Compound  Symmetry  Case  expt.  Method  Remark  Calculated E$_{gap}$ [eV]
AgCdSbO$_4$  I-4, no. 82  lattice fixed to that of AgZnSbO$_4$  -  HSE06  -  1.80
ordered Bi$_2$AsSe$_{1.5}$S$_{0.5}$  Cm, no. 8  -  -  HISS  -  0.76
Cs2CaCl2I2  I4/mmm  -  -  HSE06  -  5.41
Ca$_2$LaInO  P4/mmm, no. 123  -  -  LDA  -  0.00
CoGe$_2$N$_2$S$_2$  C2/m, no. 12  at 2 gigapascals  -  HSE06  doubtful: a missing or small moment may come from starting with too little spin, or none  0.00
ordered Hf$_{0.75}$Zr$_{0.25}$O$_2$  C2/m, no. 12  -  -  optB88-vdW  -  3.73
4H-carborundum  P6$_3$mc, no. 186  ε_[11-20] = +1.6%, uniaxial  unstrained SiC (4H, P63mc): band gap 3.26 eV (300 K)  HSE06  -  3.08
Cd$_2$SrS$_3$  Immm, no. 71  -  -  DD-PBE0  -  2.14